Simulation summary

tetragonal VMoO₅ in I4mm by GGA-PBEsol -> density of states within about 0.2 eV of the Fermi level 0.287 states/eV per atom